Computed values

Task: estimate the PBEsol ΔSCF on r2SCAN+rVV10 geometries result for a surface In atom (bonded to 4 O, and to Cl of the adsorbate; 1.2 Å below the adsorbate-free surface's top heavy atom) beside intact adsorbed ZrCl4 on bare a-InGaZnO<sub>4</sub> (surface concentration Γ = 0.86 nm⁻²) (remark: its lab check passed, but had no case like this; one small patch, and a learned potential made the glass; its calibration, in a metal, may not carry over).
Answer: In 3d5/2 binding energy (referenced to the vacuum level of the adsorbate-free surface, calibrated to one measured line) 450.48 eV

Task: estimate the r2SCAN ΔSCF on r2SCAN+rVV10 geometries result for a surface In atom (bonded to 3 P; 0.7 Å below the surface's top heavy atom; one of 6 alike) of clean InP(110) (remark: its calibration, in a metal, may not carry over).
Answer: In 3d5/2 ionization potential (IP, relative to vacuum, aligned to one experimental line) 449.51 eV